Within HSE06-D3//r2SCAN+rVV10, SiCl4 adsorbed on amorphous HfO2 with 6.7 OH per nm² (coverage 0.84 per nm², reacted: split into SiCl3 (on O) and Cl (on Hf), 1 Si-Cl bond opened) (remark: not checked against measurements; one small patch, and a learned potential made the glass; other products may be lower) is found to have an adsorption energy of the reacted state relative to the gas-phase molecule (negative if exothermic) of -2.26 eV. Within LAK on r2SCAN geometries, an O atom (bonded to 1 In and 2 Ga; 2.78 Å from the defect) at an O vacancy holding one H (charge -1; as H on metal; the missing O was bonded to 1 Ga and 2 Zn; nearest metals Ga at 1.8 Å, Zn at 2.0 Å, Zn at 2.6 Å, Zn at 3.2 Å and Zn at 3.7 Å) in amorphous indium gallium zinc oxide with an atomic ratio of In:Ga:Zn = 1:1:2 (remark: such values missed their lab check; a learned potential made the glass; it may ionize in a larger cell; metals trap two of the electrons, and in HSE06 such forms are almost never as stable as charge +1; includes a lasting rearrangement of the glass) is found to have a ¹⁷O NMR quadrupolar coupling parameter C_Q of 5.51 MHz. A surface O atom (bonded to 3 Ru, and to Si of the adsorbate; 0.4 Å above the adsorbate-free surface's top heavy atom) beside reacted SiMe3Cl (split into C3H9Si (on O) and Cl (on Ru)) on (2×2)-O/Ru(0001) (0.25 ML, hcp hollow) (surface concentration Γ = 0.99 nm⁻²) was studied in r2SCAN+rVV10 (remark: other products may be lower), where its shortest O–Ru bond equals 2.17 Å, its longest O–Ru bond equals 2.18 Å and its length of the O-Si bond to the adsorbed species equals 1.69 Å. The reaction B-O + NH3 → B-NH2 + H-O of one molecule with one B-O bond in BPSG with an atomic ratio B:P:Si = 3:2:14 (modeled as Si$_{28}$B$_6$P$_4$O$_{75}$) (at one B–O–Si linkage of 149° chosen for a low-energy product, scissile bond 1.36 Å, 3 O around the attacked B, 1 B and 1 Si around the leaving O) was studied in rev-vdW-DF2 on r2SCAN+rVV10 geometries (remark: barely checked against measurements; the glass is a bond-switching model; probably about 0.2 eV too low, to judge by coupled cluster on molecules), where its transition-state energy relative to the gas-phase molecule and pristine glass equals 0.60 eV and its ΔE‡ relative to the molecule's lowest minimum beside the bond equals 1.53 eV. An O atom (bonded to 1 Ga and 3 Zn at 1.86 to 2.09 Å) in amorphous indium gallium zinc oxide with an atomic ratio of In:Ga:Zn = 1:3:6 (melt-quench model no. 1, without defects) was studied in LAK on r2SCAN geometries (remark: such values missed their lab check; a learned potential made the glass), where its ¹⁷O NMR quadrupolar coupling parameter C_Q equals -2.15 MHz. gaseous GaF3(thf) (name: trifluoro(tetrahydrofuran)gallium) was studied in B2GP-PLYP-D3(BJ)//ωB97X-D3(BJ) (remark: not checked against measurements), where its vertical ionization potential equals 11.84 eV, its AIE (cation is a loosely bound fragment complex) equals 10.49 eV, its adiabatic EA (anion relaxes to weakly associated fragments) equals 0.69 eV and its vertical detachment energy (VDE) of the anion as a loosely bound fragment complex equals 3.60 eV. The O atom (of those within 4 Å) whose 1s level changes most at interstitial H (charge -1) in InGaZnO$_4$ (amorphous) was studied in LAK ΔSCF on r2SCAN geometries (remark: not checked against measurements; a learned potential made the glass; some sites aren't minima in HSE06; some sites include a lasting rearrangement of the glass; most sites probably have a lower form), where its 1σ scatter in ΔE$_B$(O 1s) over 63 sites equals 0.46 eV. CoSi2 (Fm-3m) (fluorite-type structure, under a constant hydrostatic pressure of 8 GPa, in shear on (001) along [110], other stresses relaxed, stress and strain counted from the hydrostatic state) was studied in DFT (r2SCAN) (remark: past the first instability in r2SCAN), where its volumetric strain at a shear strain of 14% equals 0.4 %, its volumetric strain at a shear strain of 15.8% equals 0.6 %, its volumetric strain at a shear strain of 16.6% equals 0.7 %, its volumetric strain at a shear strain of 17.5% equals 0.8 %, its volumetric strain at a shear strain of 21% equals 1.0 % and its volumetric strain at a shear strain of 24.5% equals 1.4 %. A C atom (bonded to 3 H and Al; one of 2 alike) of intact adsorbed AlHMe2 on bare NiAl(110) (coverage 1.08 per nm²) was studied in r2SCAN on r2SCAN+rVV10 geometries (remark: partly dissociated, with a bond stretched by over 18%), where its ground-state QTAIM charge of C equals -0.74 e, its Bader charge on C in the core-hole state, including the charge of the hole equals -1.35 e and its extra electrons in the adsorbate's Bader volumes with the core hole relative to the ground state (overestimate of charge transfer) equals 0.41. Within r2SCAN on r2SCAN+rVV10 geometries, a C atom (in CF; bonded to F, and to Ru of the surface) of reacted CF3 (split into CF (on Ru) and 2 × F (on Al and Ru)) on clean (110) surface of RuAl (surface concentration Γ = 1.00 nm⁻²) (remark: other products may be lower) is found to have a ground-state QTAIM charge of C of 0.45 e, a Bader charge on C in the core-hole state, including the charge of the hole of -0.08 e and an extra electrons in the adsorbate's Bader volumes with the core hole relative to the ground state (overestimate of charge transfer) of 1.22. A neutral C atom on Si's site in hydrogen-terminated Si(001)-2×1 surface (periodic surface cell, 2.36 nm²) was studied in RPBE//r2SCAN+rVV10 (remark: r2SCAN+rVV10 missed its lab check), where its segregation energy from the ninth to the sixth atomic layer, negative if favourable equals -0.03 eV. Within DFT (LDA), beryllium-doped wurtzite ZnO (25% of cation sites) ((0001) film, equibiaxial strain -3%, one SQS realization, cell contents Zn$_{36}$Be$_{12}$O$_{48}$) (remark: not checked against measurements) is found to have an ε$_{11}$^S (static, ⊥ c) of 8.22 and a c-axis static dielectric constant, strain-clamped of 9.32.